- amorphous InGaZnO4, O atom (bonded to 1 In and 2 Ga; 3.72 Å from the defect) at an O vacancy (charge 0; the missing O was bonded to 1 In, 2 Ga and 1 Zn; nearest metals In at 1.6 Å, Zn at 2.0 Å, Ga at 2.3 Å, Ga at 2.5 Å and Ga at 2.8 Å): DFT-r2SCAN (remark: not checked against measurements; a learned potential made the glass; with the core hole its sign may differ) initial-state ΔBE(O 1s) vs. the O mean in the defect-free film 0.51 eV, initial-state O 1s core-level binding energy shift relative to the same atom in the defect-free structure 0.00 eV
- amorphous ternary oxide containing gallium and zinc in a mole ratio of 5 to 1, O atom (bonded to 3 Ga; 3.59 Å from the defect) at interstitial H (charge -1; as a hydroxyl; nearest metals Zn at 2.4 Å, Ga at 2.4 Å, Ga at 2.9 Å, Ga at 3.1 Å and Ga at 3.6 Å): DFT-r2SCAN (remark: not checked against measurements; a learned potential made the glass; metals trap two of the electrons, and in HSE06 such forms are almost never as stable as charge +1; includes a lasting rearrangement of the glass; without the cell's charged background, about 0.2 eV higher per unit of positive charge; with the core hole its sign may differ) initial-state ΔBE(O 1s) vs. the O mean in the defect-free film 0.40 eV, initial-state O 1s core-level binding energy shift relative to the same atom in the defect-free structure -0.03 eV
- non-crystalline In–Ga–Zn oxide with [In]:[Ga]:[Zn] = 1:2:1, O atom (bonded to 2 Ga and 1 Zn; 3.36 Å from the defect) at an O vacancy holding one H (charge +1; as H on metal; the missing O was bonded to 1 Ga and 3 Zn; nearest metals Zn at 1.7 Å, Zn at 1.9 Å, Zn at 2.1 Å, Ga at 2.7 Å and In at 3.5 Å): DFT-r2SCAN (remark: not checked against measurements; a learned potential made the glass; without the cell's charged background, about 0.2 eV higher per unit of positive charge; with the core hole its sign may differ) initial-state ΔBE(O 1s) vs. the O mean in the defect-free film 0.27 eV, initial-state O 1s core-level binding energy shift relative to the same atom in the defect-free structure -0.09 eV
- amorphous In2O3, O atom (bonded to 4 In; 2.17 Å from the defect) at an O vacancy holding two H (charge +2; as one H on metal and a hydroxyl; the missing O was bonded to 4 In; nearest metals In at 2.0 Å, In at 2.3 Å, In at 2.4 Å, In at 3.0 Å and In at 3.7 Å): DFT-r2SCAN (remark: not checked against measurements; a learned potential made the glass; without the cell's charged background, about 0.2 eV higher per unit of positive charge; with the core hole its sign may differ) initial-state ΔBE(O 1s) vs. the O mean in the defect-free film -0.14 eV, initial-state O 1s core-level binding energy shift relative to the same atom in the defect-free structure 0.06 eV
- amorphous Ga2O3, O atom (bonded to 3 Ga; 2.88 Å from the defect) at an O vacancy holding one H (charge +1; as H on metal; the missing O was bonded to 3 Ga; nearest metals Ga at 1.7 Å, Ga at 1.9 Å, Ga at 2.1 Å, Ga at 3.3 Å and Ga at 3.4 Å): DFT-r2SCAN (remark: not checked against measurements; a learned potential made the glass; without the cell's charged background, about 0.2 eV higher per unit of positive charge; with the core hole its sign may differ) initial-state ΔBE(O 1s) vs. the O mean in the defect-free film -0.11 eV, initial-state O 1s core-level binding energy shift relative to the same atom in the defect-free structure -0.21 eV